Simulation summary

Crystal & Symmetry & Case & Method & Remark & Result \\
\hline
Ag$_2$CuPS$_4$ (100) surface & I$\bar{4}$, tetragonal & 11.1 Å film & DFT-HSE06 & - & electron affinity χ 3.69 eV \\
Zn$_2$SiO$_4$-V & Imma, orthorhombic & $\mathrm{As_{O}}$ center (site 1 of 4), 1 in 16 & DFT (LDA) & doubtful: it includes the strain energy of another functional's geometry & ΔE$_{sub}$ 8.09 eV \\
MgZnSe2 & Pmn21 & - & r²SCAN+D3(BJ) & - & harmonic average of the effective mass of holes over crystal directions 0.415 m_0 \\
HfZrPdS$_6$ & P1, triclinic & - & DFT-PBEsol & - & E$_{form}$ -1.08 eV atom⁻¹ \\
MgTiCu$_4$ & P4/mmm, tetragonal & $\mathrm{v_{Cu}}^{×}$ center (14-fold site), 24-atom cell & PBEsol+SOC & - & average DOS within approximately ±0.4 eV of the Fermi level 0.609 states/eV per atom; maximum spin magnetic moment on a single atom 0.354 Bohr magnetons; largest orbital moment magnitude on any atom 0.004 Bohr magnetons \\
CsBaIrH$_6$ (110) surface & F$\bar{4}$3m, cubic & 5.8 Å film & DFT-r2SCAN & - & electron affinity χ 0.89 eV \\
SrPb$_2$O$_2$Cl$_2$ & C2/m, monoclinic & $\mathrm{Li_{i}}^{×}$ center, 28-atom cell & rev-vdW-DF2 & - & computed largest eigenvalue gap in the neighborhood of the Fermi level 2.250 eV; computed E$_{gap}$ (HOMO-LUMO) 0.000 eV \\
CaSnO$_3$ & - & (110) slab, about 12 Å thick (on the ordered crystal's own axes), with Ba for the outermost Ca & HISS & doubtful: the cells may differ in a second way, such as a distortion that only some of them made, so their differences needn't come from the stated change & computed E$_g$ (direct) 4.419 eV \\
RuIrO$_4$ (110) surface & I4$_1$md, tetragonal & 4.5 Å film & DFT-HSE06 & - & average DOS within approximately ±0.2 eV of the Fermi level 0.494 states/eV per atom \\
Pb6SnS3Se4 & P1 & neutral Pb vacancy (site 2 of 6), 28-atom cell, from the pure elements & DFT-HSE06 & doubtful: it includes the strain energy of another functional's geometry & formation energy 1.26 eV \\
AgSn2InTe4 & P2/m & neutral Ag interstitial, 32-atom cell & HISS & - & average DOS within approximately ±0.4 eV of the Fermi level 0.286 states/eV per atom \\
Cr$_2$GaC MAX phase & - & $\mathrm{Ag_{Ga}}$ center, 1 in 8 & DFT (LDA) & - & average DOS within approximately ±0.4 eV of the Fermi level 0.873 states/eV per atom \\